Computed values

Formula & Space group & System & Theory & Remark & Result & experimental value \\
\hline
cubic barium bismuth oxide Ba2BiO & Fd-3m & - & r2SCAN+rVV10 & - & cell volume per atom 31 A^3/atom & - \\
Li3VO4 & Pmn21 & gap: G0W0 & derived from the Bethe-Salpeter equation (on r2SCAN's bands, from G0W0's gap), with any spin-orbit correction & - & E_opt (lowest bright exciton, with any SOC correction) 4.53 eV & - \\
Bi2Ti2O7 & P21 & temperature: 300 & PET-MAD, anharmonic (SCPH), static frequency at 300 K, on a structure that the potential relaxed and DFT didn't & - & static frequency of the lowest-lying zone-centre optic mode at 300 K by SCPH with a machine-learning interatomic potential 32 cm-1 & - \\
monoclinic Ti2AlNi4Li5O12 & C2 & - & r²SCAN & - & B0 164 GPa & - \\
tetragonal La10Se9S10 & P-4 & - & HSE06 & - & calculated band gap 0.6 eV & - \\
K4In4Ge12Si7 & P-43n & temperature: 300 & Boltzmann equation in PET-MAD, on a structure that the potential relaxed and DFT didn't & - & coherence fraction κC/κL at 300 K (MLIP, BTE) 13.27 %; MLIP-BTE ratio of four-phonon to total scattering for heat-conducting modes at T = 300 K 10.7 %; phonon mean free path at 50% cumulative lattice thermal conductivity at 300 K (BTE, machine-learning potential) 62.1 nm; κph(300 K) along a from Boltzmann transport with a machine-learned force field 1.65 W/m·K; lattice thermal conductivity κb at 300 K from BTE calculations with an ML potential 1.65 W/m·K; phonon thermal conductivity along the c axis at 300 K from the BTE with an ML potential 1.65 W/m·K & - \\
orthorhombic barium terbium sulfide BaTb2S4 & Pnma & - & an independent-particle absorption spectrum (r2SCAN+rVV10, shifted to HSE06's gap) & 4f levels left out & calculated absorption onset offset E_onset − Eg 0.77 eV; refractive-index anisotropy at 589 nm 0.063; 589 nm refractive index 2.48 & - \\
tetragonal palladium platinum sulfide PdPt2S3 & P42/mmc & - & r²SCAN & - & modulus of elasticity in shear 30 GPa; elastic modulus (E) 84 GPa & - \\
ZnGa2GeAs4 & I-42m & - & r²SCAN & - & volumetric mass density 5.29 g/cm3; energy relative to competing phases 1 meV per atom; cohesive energy per atom 3.15 eV atom⁻¹ & - \\
Co2O3 & Pbcn & - & r²SCAN & - & volumetric mass density 6.76 g/cm3; energy relative to competing phases 43 meV per atom; cohesive energy per atom 4.88 eV atom⁻¹ & Co2O3 (phase not stated): density 5.18 g/cm³ (given as specific gravity) \\
orthorhombic zirconium niobium molybdenum nitride Zr2Nb2MoN6 & Amm2 & nonmagnetic calculation & r²SCAN & - & volumetric mass density 7.14 g/cm3; cohesive energy per atom 6.73 eV atom⁻¹; DOS at EF 0.072 per eV per atom & - \\
(51-2)-oriented monoclinic yttrium magnesium aluminum carbide YMg5Al9C10 surface & Cm & - & r²SCAN & may be polar & surface energy per unit area 1.8 J/m^2 & - \\